DFT results

Compound  Symmetry  Case  Method  Surface energy γ [J/m^2]
La3Al4  Immm, orthorhombic  (001) face  r²SCAN  0.55
LaHgGa  P63mc, hexagonal  (10-13) face  r²SCAN  1.03